Computed values

Crystal, Space group, Case, Functional, Remark, CBM effective mass [m0]
SrMg2As2, I4/mmm, -, DFT (PBEsol), doubtful: the gap is so narrow that the bands may be inverted, 0.24
SiGeS4, "I-4, #82", "superlattice, 1/1 stacking", WC, -, 0.77
LaYZn2As2O2, "P4mm, #99", "superlattice, 1/1 stacking", DFT (PBEsol), -, 0.23
magnesium germanium arsenide, "I-42d, #122", -, DFT-LDA, -, 0.05
Sr2Y2CuAgSeSTe4, Amm2, 1 + 1 superlattice, r2SCAN meta-GGA, -, 0.50
Pb3SeSI2, "Cm, #8", "superlattice, 1/1 stacking", DFT (PBEsol), -, 0.29
Rb2CuAuC4, P4/mmm, 1 + 1 superlattice, r²SCAN+D3(BJ), -, 0.44
Li2Lu2Pd2SiGe, R3m, 1 + 1 superlattice, LDA (VWN), -, 0.36
SrMgO4, "C2, #5", -, r2SCAN meta-GGA, -, 1.48
SrCaGe2O6, "Pmma, #51", "superlattice, 2/2 stacking", DFT (PBEsol), -, 0.17
zircon-type LuVO4, I41/amd, -, DFT (PBEsol), -, 1.09
Al2SeSBrCl, Pm, 1 + 1 superlattice, PBEsol+D3, -, 0.32
ZnGePSb, "Cc, #9", -, r2SCAN meta-GGA, doubtful, 0.17
Cs2LuScTe4, "R-3m, #166", "superlattice, 2/2 stacking", HSE06 hybrid DFT, -, 0.63
Cs2AuCuTe2, "C2/m, #12", -, r²SCAN+D4, -, 0.34
SrSbO2Br, P21/m, -, r2SCAN meta-GGA, -, 0.94
RbKH2S2O6, "P1, #1", "superlattice, 1/1 stacking", r2SCAN meta-GGA, -, 1.47
CsSbS2, "R3m, #160", -, MN15-L, -, 0.26
CaAsH, R3m, -, SCAN+rVV10, -, 0.35
CdZn5Se3S3, "R3, #146", "superlattice, 2/2 stacking", GLLB-SC, -, 0.15
CeSnO4, "P4/nmm, #129", "superlattice, 2/2 stacking", r2SCAN meta-GGA, -, 0.34
HgInGaS4, "I-4, #82", "superlattice, 1/1 stacking", DFT (PBEsol), -, 0.17
Be4CoAl, "F-43m, #216", -, mBJ, -, 4.00
Ca2MoWO8, "I-4, #82", "superlattice, 1/1 stacking", MVS, doubtful, 3.97